Simulation summary

Q: What does EAM (force field) give for orthorhombic PtCo2Fe (space group Pmm2, #25) (+0.8% uniaxial deformation along [010])?
A: The cell volume per atom is 11.6 Å³ per atom.

Q: What does optB88-vdW give for tetragonal Nb4NaO5F (space group P4/mmm, #123) ((001) biaxial strain, ε = -1%)?
A: The cell volume per atom is 12.9 Å³ per atom.

Q: What does GGA-PBE give for orthorhombic PtNi2Fe (space group Pmmm, #47)?
A: The electronic DOS in a window of about ±0.2 eV centered on the Fermi energy is 1.027 states/eV per atom, the ⟨vF⟩ is 2.771 10⁵ m/s, the spin polarisation near the Fermi level is -55.86 % and the max. atomic spin moment ms is 2.816 μ_B.

Q: What does MS2 give for PbZn5S6 (space group P3m1)?
A: The direction-averaged hole mass mh (harmonic mean) is 0.570 m₀.

Q: What does GGA-PBE give for hexagonal MnS (space group P6_3/mmc, #194) (remark: not the ground state)?
A: The net magnetic moment μ is 2.10 μ_B/atom.

Task: estimate the GGA-PBEsol result for tetragonal TiScLa2O6 (space group P4/mmm, #123) (constrained to the La2ScAlO6 lattice).
Answer: electronic DOS in a window of about ±0.2 eV centered on the Fermi energy 0.361 states/eV per atom

Task: estimate the PET-MAD-S 1.6 (machine-learned potential) result for α-Mg3Bi2 (space group P-3m1).
Answer: cell volume per atom 28.0 Å³ per atom

Task: estimate the AM05 result for 3R-InCuO2.
Answer: theoretical minimum direct energy gap 0.602 eV

Task: estimate the GGA-PBEsol result for a freestanding sheet of Mo2ZrO8 (+0.8% in-plane uniaxial strain perpendicular to the shortest lattice vector).
Answer: mean nearest-neighbour distance 1.782 angstrom, thickness between the outermost atoms 6.904 angstrom, minimum first-shell distance around Mo 1.685 angstrom, distance from molybdenum to the furthest atom in its first coordination sphere 1.799 angstrom and lateral strain ε_lat (in-plane) -0.256 %

Task: estimate the r2SCAN meta-GGA result for Ga3RuC4 (space group Immm).
Answer: ΔEf 0.74 eV atom⁻¹

Task: estimate the rev-vdW-DF2 result for trigonal CrSSe (space group P3m1, #156) ((0001) biaxial strain, ε = -3%).
Answer: cell volume per atom 17.9 Å³ per atom

Q: What does HSE06@PBE give for LiBiZr2Se6 (space group Pmm2)?
A: The theoretical minimum direct energy gap is 1.906 eV.

Task: estimate the PBE+D3(BJ) result for monoclinic ZnSiO3 (space group C2/m, #12).
Answer: density 4.555 g/cm3, mean nearest-neighbour distance 1.787 angstrom, a 14.54 angstrom, b 2.774 angstrom, cell length c 5.238 angstrom and lattice angle β of the conventional cell 102.6 °
Measurements on ZnSiO3 (amorphous) find a density of 3.86 g/cm³ (glass).

Q: What does GGA-PBEsol give for trigonal PbSnZnBr6 (space group P312, #149) (at p = 8 GPa)?
A: The cell volume per atom is 25.8 Å³ per atom.

Task: estimate the SevenNet-l3i5 (machine-learned potential) result for tetragonal Ru2LaRbO6 (space group P4/mmm, #123).
Answer: Hill shear modulus 63.73 GPa, VRH Young's modulus 169.7 GPa, elastic stiffness constant C11 270.4 GPa, elastic stiffness constant C12 93.63 GPa, elastic stiffness constant C13 133.9 GPa and elastic stiffness constant C33 249.1 GPa

Task: estimate the GGA-PBEsol result for monoclinic PbHfGeSiO8 (space group P2, #3).
Answer: electron effective mass m* 0.31 m₀

Task: estimate the GGA-PBE result for Sc2GaP3 (space group P-6m2).
Answer: electronic DOS in a window of about ±0.2 eV centered on the Fermi energy 0.234 states/eV per atom

Q: What does SevenNet-l3i5 (machine-learned potential) give for hexagonal CdSiN2 (space group P-6m2, #187) (remark: doubtful: it includes the strain energy of another functional's geometry)?
A: The ΔEf is 0.97 eV atom⁻¹.

Task: estimate the HSE03 result for a sheet of SnBiScSe4.
Answer: theoretical minimum direct energy gap 1.276 eV

Q: What does GGA-PBE give for rhombohedral ordered ZnS0.6Se0.4 (space group R3m, #160) (-1% uniaxial deformation along [1-100])?
A: The cell volume per atom is 21.4 Å³ per atom.

Q: What does rev-vdW-DF2 give for Pt3PdGeSi3 (space group Pm) (-0.5% biaxial strain in the (010) plane)?
A: The electronic DOS in a window of about ±0.2 eV centered on the Fermi energy is 0.247 states/eV per atom, the strain-induced change in total energy is 0.472 meV atom⁻¹ and the mean in-plane stress σ∥ (positive = tensile) is -1.015 GPa.

Task: estimate the PET-MAD-S 1.6 (machine-learned potential) result for monoclinic HfO2 (space group P2_1/c, #14).
Answer: lowest optical phonon frequency at Γ (imaginary shown as negative) 102.3 cm⁻¹

Q: What does PET-OMat-S (machine-learned potential) give for monoclinic PtCoGeSi (space group Pm, #6) (remark: without LO-TO splitting)?
A: The highest optical phonon frequency at Γ is 422 cm⁻¹.

Q: What does PBE+D3(BJ) give for Nb2WMoS8 (space group Pmm2) (+3% uniaxial strain along [100], other dimensions held) (remark: doubtful)?
A: The electronic DOS in a window of about ±0.4 eV centered on the Fermi energy is 0.436 states/eV per atom.

Task: estimate the GGA-PBEsol result for monoclinic ordered InTe0.5Se0.5 (space group Cm, #8) (-1.6% uniaxial deformation along [100]).
Answer: theoretical minimum direct energy gap 0.219 eV

Task: estimate the GGA-PBEsol result for tetragonal TaK2SbO6 (space group P4/mmm, #123).
Answer: electron effective mass m* 0.23 m₀

Task: estimate the rev-vdW-DF2 result for TiHfSe4 (space group P-3m1).
Answer: density 6.491 g/cm3, mean nearest-neighbour distance 2.619 angstrom, a 3.637 angstrom, cell length c 12.11 angstrom and ⟨d⟩ from the Hf site to its 6 NNs 2.657 angstrom

Task: estimate the vdW-DF-cx result for hexagonal ordered Si0.5Ge0.5 (space group P6_3/mmc, #194) (remark: doubtful: it includes the strain energy of another functional's geometry).
Answer: ΔEf 0.31 eV atom⁻¹

Q: What does MACE-MPA-0 (machine-learned potential) give for a sheet of PbSe (-2% biaxial strain in its plane)?
A: The strain-induced change in total energy is 9.231 meV atom⁻¹ and the average in-plane stress (tensile positive) is -1.615 N/m.

Task: estimate the CHGNet 0.3.0 (machine-learned potential) result for rhombohedral Hf2CN (space group R-3m, #166).
Answer: cell volume per atom 12.1 Å³ per atom

Q: What does PBE+U give for tetragonal FeAgRb2F6 (space group I4/mmm, #139)?
A: The ΔEf is -2.59 eV atom⁻¹.

Q: What does GGA-PBE give for tetragonal InLuO3 (space group I4/mcm, #140)?
A: The cell volume per atom is 13.3 Å³ per atom.